[r²SCAN on r²SCAN+rVV10 geometries] hydroxylated α-Al₂O₃(0001) (15.3 bridging OH/nm²), adsorbed product of the step O-H* + O-AlBr2* → (O)2AlBr* + HBr (earlier: AlBr3 monomer binds at O-H and loses Br as HBr), coverage 0.73 per nm² (remark: the product may have lower forms): shift of the vacuum level by the adsorbate (relative to the adsorbate-free surface) = 0.99 eV
[r²SCAN on r²SCAN+rVV10 geometries] hydroxylated α-cristobalite SiO₂(101) (single silanols, 4.9 OH/nm²), adsorbed product of the step O-Zr(NMe2)3* + O3 → O-Zr(NMe2)2(NMeCH2-OOOH)* (earlier: Zr(NMe2)4 binds at O-H and loses NMe2 as HNMe2), coverage 0.61 per nm² (remark: the product may have lower forms): shift of the vacuum level by the adsorbate (relative to the adsorbate-free surface) = -0.44 eV
[r²SCAN on r²SCAN+rVV10 geometries] surface-hydroxylated m-HfO₂(001) (7.6 OH_br/nm²), intact adsorbed CO, coverage 0.95 per nm²: shift of the vacuum level by the adsorbate (relative to the adsorbate-free surface) = -0.26 eV
[r²SCAN on r²SCAN+rVV10 geometries] Si(100)-(2×1) with every dimer capped by one NH₂ and one H, the NH₂ groups aligned on one side of the row, intact adsorbed SiF4, coverage 0.85 per nm²: shift of the vacuum level by the adsorbate (relative to the adsorbate-free surface) = 0.59 eV